Compound & Symmetry & Case & Method & Result \\
\hline
rhombohedral CsF6Re & R-3 & O_F, substitution level 1/18 & PBEsol & lattice constant a 8.037 Å; lattice constant c 8.108 Å; mean distance from the doped site to its nearest neighbour 1.689 Å; change in volume per atom 0.554 % \\
monoclinic CaO6Sr5 & C2/m & S_O (site 2 of 2), substitution level 1/24 & HSE06 & lattice constant a 6.297 Å; lattice constant b 10.90 Å; lattice constant c 6.294 Å; mean distance from the doped site to its 6 nearest neighbours 2.755 Å; change in volume per atom 2.493 % \\
triclinic ordered Ge2.5Si2.5C & P1 & - & r2SCAN & lattice constant a 3.641 Å; lattice constant b 6.430 Å; lattice constant c 9.718 Å \\
tetragonal Al5Mn2V & I4/mmm & Cd_Mn, substitution level 1/8 & PBEsol & lattice constant a 3.832 Å; lattice constant c 15.15 Å; mean distance from the doped site to its 12 nearest neighbours 2.702 Å; change in volume per atom 2.247 % \\
Ta2O5 & Pbam & W substituting for Ta, 12.5% W & r2SCAN & lattice constant a 5.631 Å; lattice constant b 12.00 Å; lattice constant c 3.573 Å; mean distance from the doped site to its 5 nearest neighbours 1.885 Å; change in volume per atom -0.261 % \\
TiAl3-type InPd3 & I4/mmm & W_Pd (site 2 of 2), substitution level 1/24 & r2SCAN & lattice constant a 4.071 Å; lattice constant c 7.751 Å; mean distance from the doped site to its 12 nearest neighbours 2.800 Å; change in volume per atom 0.481 % \\
monoclinic NaRbS2Zn & C2/c & - & HSE06 & lattice constant a 8.182 Å; lattice constant b 11.72 Å; lattice constant c 6.471 Å \\
rhombohedral AlCoMo3Nb3 & R3 & - & r2SCAN & lattice constant a 7.098 Å; lattice constant c 8.697 Å \\
cubic AgGaMgPt & F-43m & In_Mg, substitution level 1/8 & r2SCAN & lattice constant a 6.350 Å; mean distance from the doped site to its 8 nearest neighbours 2.779 Å; change in volume per atom 1.151 % \\
trigonal C3Hf2Nb & P-3m1 & - & r2SCAN & lattice constant a 3.240 Å; lattice constant c 7.941 Å \\
tetragonal As2Cd & I4_122 & Zn_As, substitution level 1/16 & r2SCAN & lattice constant a 8.065 Å; lattice constant c 4.751 Å; mean distance from the doped site to its 4 nearest neighbours 2.700 Å; change in volume per atom 1.238 % \\
Ga5Al3P5As3 & Pm & - & r2SCAN & lattice constant a 7.938 Å; lattice constant b 3.914 Å; lattice constant c 11.13 Å \\